r2SCAN meta-GGA gives Cu3Ge4La2Sc (P-4m2) an interband ε2 at 3 eV of 14 and an interband ε2 at 5 eV of 8.5.